r²SCAN predicts that the (11-20) facet of hexagonal Ca2Au7Al3 (P-6m2) has an E_surf of 0.84 J m⁻².
r2SCAN+rVV10 gives the (110) surface of K2SnSe3 (P-1) an E_surf of 0.22 J m⁻².
r2SCAN+rVV10 predicts that the (100) facet of tetragonal Al2BiSb (P-4m2) has an E_surf of 0.67 J m⁻².
r²SCAN gives the (100) facet of monoclinic CrTiTe4 (C2/m) an E_surf of 0.07 J m⁻².
r2SCAN+rVV10 predicts that the (10-11) facet of rhombohedral molybdenum diboride has an E_surf of 3.20 J m⁻².
r²SCAN gives the (110) facet of orthorhombic La6ZnSi2 (Immm) an E_surf of 0.81 J m⁻².
r²SCAN predicts that the (001) facet of monoclinic Na2ZrTeO6 (P21/c) (remark: may be polar) has an E_surf of 1.62 J m⁻².
r²SCAN gives the (10-11) facet of trigonal MgZn4Te5 (P3m1) an E_surf of 0.35 J m⁻².
r²SCAN predicts that the (112) facet of tetragonal Al4C2SeS (I-4) (remark: may be polar) has an E_surf of 2.01 J m⁻².
r2SCAN+rVV10 gives the (210) facet of monoclinic Ag2Ga2Te3S (C2) an E_surf of 0.47 J m⁻².
r2SCAN+rVV10 gives the (110) facet of monoclinic Ag3Pb2Cl7 (Cm) an E_surf of 0.41 J m⁻².
r²SCAN gives the (211) facet of cubic Pd3Bi2S2 (I213) an E_surf of 0.69 J m⁻².
r2SCAN+rVV10 predicts that the (20-1) surface of C8N2F4 (C2) has an E_surf of 0.09 J m⁻².
r2SCAN+rVV10 gives the (11-22) facet of hexagonal TaAl5 (P6322) an E_surf of 1.67 J m⁻².
r2SCAN+rVV10 predicts that the (001) facet of orthorhombic MoPd2 (Immm) has an E_surf of 2.65 J m⁻².
r²SCAN gives the (112) surface of Al2SbP (P-4m2) an E_surf of 0.70 J m⁻².
r²SCAN gives the (111) facet of cubic Mg5Pd6Ag4Si16 (F-43m) an E_surf of 0.88 J m⁻².
r2SCAN+rVV10 predicts that the (110) surface of Al4Sb3As (P-43m) has an E_surf of 0.78 J m⁻².
r²SCAN gives the (120) surface of Sc11Cu4Al9 (Cmmm) an E_surf of 1.59 J m⁻².
r2SCAN+rVV10 predicts that the (10-17) facet of rhombohedral PbSnTeSe (R3m) has an E_surf of 0.40 J m⁻².
r²SCAN predicts that the (101) facet of tetragonal Rb4PaO5 (I4) has an E_surf of 0.37 J m⁻².
r2SCAN+rVV10 predicts that the (0001) facet of rhombohedral SbSiTe3 (R-3) has an E_surf of 0.14 J m⁻².
r²SCAN predicts that the (001) surface of Sc4NbN5 (I4/m) has an E_surf of 1.39 J m⁻².
r²SCAN gives the (100) facet of monoclinic FeSbS (P21/c) (treated as non-magnetic) an E_surf of 1.08 J m⁻².
r²SCAN predicts that the (113) facet of monoclinic Co8Pt3 (C2/m) has an E_surf of 1.93 J m⁻².
r²SCAN predicts that the (110) facet of tetragonal dihafnium nitride (P42/mnm) has an E_surf of 2.39 J m⁻².
r2SCAN+U predicts that the (10-14) surface of layered LiCoO2 (R-3m) (no spin) has an E_surf of 1.43 J m⁻².
r2SCAN+rVV10 gives the (010) facet of orthorhombic Zn5Te4Se (Imm2) an E_surf of 0.44 J m⁻².
r²SCAN predicts that the (100) facet of triclinic SrLaTa2O3N3 (P1) has an E_surf of 1.43 J m⁻².
r2SCAN+rVV10 gives the (0001) facet of hexagonal RbSnP (P63mc) (remark: may be polar) an E_surf of 0.49 J m⁻².
r²SCAN gives the (103) surface of BaAg2F4 (I41/a) (remark: perhaps lowered by a distortion) an E_surf of 0.41 J m⁻².
r²SCAN gives the (201) facet of monoclinic Ni3Pt2B2 (C2/m) (treated as non-magnetic) an E_surf of 1.85 J m⁻².